DFT results

| compound | symmetry | functional | result |
|---|---|---|---|
| Cu7Au4Ge | P-1, No. 2 | r²SCAN | DOS(EF) (with SOC) 0.31 per eV per atom |
| Ba12Au5O2 | C2/m, No. 12 | r²SCAN | DOS(EF) (with SOC) 0.76 per eV per atom |
| MgPdPt2 | P4/mmm, No. 123 | r²SCAN | DOS(EF) (with SOC) 0.97 per eV per atom |
| La2Pd2Pt4P | I4/mmm | r²SCAN | DOS(EF) (with SOC) 0.37 per eV per atom |
| EuI2F | P63/mmc, No. 194 | r2SCAN+rVV10 | DOS(EF) (with SOC) 1.34 per eV per atom |
| HfNiGa | P-62c, No. 190 | r²SCAN | DOS(EF) (with SOC) 0.35 per eV per atom |
| PaNiRh2 | P4/mmm, No. 123 | r²SCAN | DOS(EF) (with SOC) 0.71 per eV per atom |
| Tb3Ir3Ga8 | Immm, No. 71 | r²SCAN | DOS(EF) (with SOC) 0.43 per eV per atom |
| Ta2V3Mo4 | C2/m | r²SCAN | DOS(EF) (with SOC) 0.87 per eV per atom |
| Y2MgPt2 | P4/mbm | r²SCAN | DOS(EF) (with SOC) 0.61 per eV per atom; cohesion energy calculated with SO coupling 5.11 eV/atom |
| CaBi3S6 | P21/m | r2SCAN+rVV10 | DOS(EF) (with SOC) 0.33 per eV per atom |
| Co2ZnSn | Fm-3m | r²SCAN | DOS(EF) (with SOC) 0.40 per eV per atom |
| Mg2Ag5Au5 | C2/m, No. 12 | r²SCAN | DOS(EF) (with SOC) 0.26 per eV per atom |
| Ca3Fe5Sn3O16 | Pm, No. 6 | r2SCAN+U | DOS(EF) (with SOC) 0.06 per eV per atom |
| YAu4Zn | C2/m, No. 12 | r²SCAN | DOS(EF) (with SOC) 0.36 per eV per atom |
| SrZrPt2Zn2 | P-3m1, No. 164 | r²SCAN | DOS(EF) (with SOC) 0.66 per eV per atom |